First-principles data

HfPtSi2 (Pmn21), (010) surface, 11.4 Å film; PBEsol (remark: doubtful); density of states within about 0.2 eV of the Fermi level 0.368 states/eV per atom
PtSbSe (Pmn2₁); HSEsol; density of states within about 0.2 eV of the Fermi level 0.433 states/eV per atom
ordered Ni₂Ge₀.₅Si₀.₅ (Pmn2₁), (100) surface, 7.5 Å thick film; PBEsol; density of states within about 0.2 eV of the Fermi level 0.667 states/eV per atom
Ga₄Ag₂PdBa (R3̄m), (101̄0) surface, 6.3 Å thick film; vdW-DF3-opt2; density of states within about 0.2 eV of the Fermi level 0.417 states/eV per atom
YHfSb (P4/nmm); PBEsol; density of states within about 0.2 eV of the Fermi level 0.812 states/eV per atom; shear modulus (Hill average) 44.54 GPa; Young's modulus (Hill average) 115.3 GPa; elastic constant C11 125.3 GPa; elastic constant C12 85.43 GPa; elastic constant C13 61.88 GPa
Al₇Ga₅ (C2/m), (100) surface, 19.7 Å thick film; r2SCAN (remark: doubtful); density of states within about 0.2 eV of the Fermi level 0.368 states/eV per atom
La4YIn5 (P4/mmm); r2SCAN; density of states within about 0.2 eV of the Fermi level 0.497 states/eV per atom
AuPdSb₂ (P3̄m1); PBEsol; density of states within about 0.2 eV of the Fermi level 0.422 states/eV per atom; mean Fermi velocity 7.519 10⁵ m/s
CuHf₃ (P4/mmm), (110) surface, 8.8 Å thick film; PBEsol (remark: doubtful); density of states within about 0.2 eV of the Fermi level 1.221 states/eV per atom
HfRhAs (P-62m), (10-10) surface, 22.9 Å film; PBEsol; density of states within about 0.2 eV of the Fermi level 0.479 states/eV per atom
SnNiSc (Pnma), (100) surface, 6.6 Å thick film; HSE12; density of states within about 0.2 eV of the Fermi level 0.332 states/eV per atom
AlLa₃Mg (Cmcm), (001) surface, 8.2 Å thick film; PBEsol; density of states within about 0.2 eV of the Fermi level 1.145 states/eV per atom
Zn₂Rh₃Sb (P3̄m1), (112̄0) surface, 6.5 Å thick film; r²SCAN+SOC; density of states within about 0.2 eV of the Fermi level 0.549 states/eV per atom
hexagonal plutonium(III) oxide, (0001) surface, 11.7 Å thick film; vdW-DF2 (remark: doubtful); density of states within about 0.2 eV of the Fermi level 1.478 states/eV per atom; spin polarisation near the Fermi level 100 %
AgCuS6 (C2/m); r²SCAN+D3(BJ); density of states within about 0.2 eV of the Fermi level 0.329 states/eV per atom
Bi3Te4 (R-3m), sheet, 2 layers; r²SCAN+D3(BJ) (remark: doubtful); density of states within about 0.2 eV of the Fermi level 0.406 states/eV per atom